Simulation summary

1. 2H-LiNbS2, temperature: 300, bands: hse06, carriers: holes, doping: 19: AMSET (r2SCAN's bands fitted to HSE06's, with spin-orbit coupling) p-type Seebeck coefficient S (10¹⁹ cm⁻³, 300 K, AMSET) 216 uV/K
2. copper magnesium selenide (Cu2Mg2Se3) [R-3m], temperature: 300, bands: hse06, carriers: holes, doping: 19: AMSET (r2SCAN's bands fitted to HSE06's, with spin-orbit coupling) p-type Seebeck coefficient S (10¹⁹ cm⁻³, 300 K, AMSET) 324 uV/K, maximum p-type power factor at 300 K from AMSET 28.8 μW/(cm K²), maximum p-type thermoelectric figure of merit at 300 K (assumed κL) 0.47
3. zinc beryllium sulfide (ZnBe4S5) [C2]: AMSET (r2SCAN's bands fitted to HSE06's, with spin-orbit coupling) p-type Seebeck coefficient S (10¹⁹ cm⁻³, 300 K, AMSET) 334 uV/K, 1/τ_POP (holes, pure crystal, 300 K) 21.3 per ps, polar optical phonon (POP) fraction of intrinsic hole scattering at 300 K 79 %
4. ZnB2S4 [I-4], temperature: 300, carriers: holes, doping: 19: AMSET in r2SCAN with spin-orbit coupling p-type Seebeck coefficient S (10¹⁹ cm⁻³, 300 K, AMSET) 425 uV/K
5. Tm2O2S [P-3m1]: AMSET in r2SCAN with spin-orbit coupling p-type Seebeck coefficient S (10¹⁹ cm⁻³, 300 K, AMSET) 314 uV/K
6. CuBe2BS4 [Pc], temperature: 300, bands: hse06, carriers: holes, doping: 19: AMSET (r2SCAN's bands fitted to HSE06's, with spin-orbit coupling) p-type Seebeck coefficient S (10¹⁹ cm⁻³, 300 K, AMSET) 287 uV/K, maximum p-type power factor at 300 K from AMSET 8.6 μW/(cm K²), maximum p-type thermoelectric figure of merit at 300 K (assumed κL) 0.23
7. La2O2Te [I4/mmm], temperature: 300, bands: hse06, carriers: holes, doping: 19: AMSET (r2SCAN's bands fitted to HSE06's, with spin-orbit coupling) p-type Seebeck coefficient S (10¹⁹ cm⁻³, 300 K, AMSET) 241 uV/K, maximum p-type power factor at 300 K from AMSET 10.2 μW/(cm K²), maximum p-type thermoelectric figure of merit at 300 K (assumed κL) 0.17
8. cesium lithium bismuth bromide (Cs2LiBiBr6) [P-3m1], temperature: 300, bands: hse06, carriers: holes, doping: 19: AMSET (r2SCAN's bands fitted to HSE06's, with spin-orbit coupling) p-type Seebeck coefficient S (10¹⁹ cm⁻³, 300 K, AMSET) 426 uV/K, maximum p-type power factor at 300 K from AMSET 6.6 μW/(cm K²), maximum p-type thermoelectric figure of merit at 300 K (assumed κL) 0.16
9. YHI2 [P63/mmc]: AMSET in r2SCAN with spin-orbit coupling p-type Seebeck coefficient S (10¹⁹ cm⁻³, 300 K, AMSET) 350 uV/K